crystal & space group & case & functional & calculated minimum direct band gap [eV] \\
\hline
Cd3HgS4 & No. 215 & constrained to the Cd3HgSe4 lattice & HSE06@PBE & 1.297 \\
CaZnO2 & No. 156 & - & HSE06 hybrid DFT & 3.353 \\
PbCdSeTe & No. 160 & +1.6% axial strain along [0001] at fixed cross-section & PBEsol0 & 1.772 \\
Ge8SSe7 & No. 8 & - & HSE06@PBE & 1.461 \\
Te2MoO9 & No. 164 & pressurized to 10 GPa & HSE06@PBE & 2.745 \\
Cu2InGaO4 & No. 164 & - & PBE0 & 3.546 \\
WMoS3Se & No. 156 & +0.8% equibiaxial strain in (0001) & rev-vdW-DF2 & 0.693 \\
Bi3SbTe6 & - & isolated sheet, both in-plane lattice constants changed by +2.4% & WC & 1.075 \\